Simulation summary

HSE06 on r2SCAN geometries predicts that an H atom (of a hydroxyl; nearest O at 1.015 and 1.55 Å; its O has Ga at 1.88 Å (which has 4 O), Ga at 2.06 Å (6 O), In at 2.57 Å (6 O)) at interstitial H (charge -1; as a hydroxyl; nearest metals Ga at 2.4 Å, Ga at 2.5 Å, Ga at 2.7 Å, In at 2.8 Å and Ga at 2.9 Å) in amorphous InGaZnO4 (remark: such values missed their lab check, which had only other elements; a learned potential made the glass; it may ionize in a larger cell; metals trap two of the electrons, and in HSE06 such forms are almost never as stable as charge +1) has a ²H quadrupole coupling constant C_Q of 0.158 MHz and an asymmetry parameter η of the electric field gradient tensor of 0.10.